With the relaxation of a second structure type (r2SCAN), we obtain for MgNaAs (P4/nmm) a calculated Eg^KS(half-Heusler) − Eg^KS(initial phase) of -0.13 eV and a volume difference of the half-Heusler phase relative to the original structure of -0.2 %.

With the relaxation of a second structure type (r2SCAN), we obtain for MgCuAs (P4/nmm) a calculated Eg^KS(half-Heusler) − Eg^KS(initial phase) of -0.12 eV and a volume difference of the half-Heusler phase relative to the original structure of 2.8 %.

Calculations on AlPtMg (P6₃/mmc) with the relaxation of a second structure type (r2SCAN) yield a calculated Eg^KS(half-Heusler) − Eg^KS(initial phase) of 0.00 eV and a volume difference of the half-Heusler phase relative to the original structure of 15.6 %.

Calculations on NaSrP (Pnma) with the relaxation of a second structure type (r2SCAN) yield a calculated Eg^KS(half-Heusler) − Eg^KS(initial phase) of 0.14 eV and a volume difference of the half-Heusler phase relative to the original structure of 14.2 %.

Calculations on PtKRb (P6₃/mmc) with the relaxation of a second structure type (r2SCAN) yield a calculated Eg^KS(half-Heusler) − Eg^KS(initial phase) of 0.06 eV and a volume difference of the half-Heusler phase relative to the original structure of 20.8 %.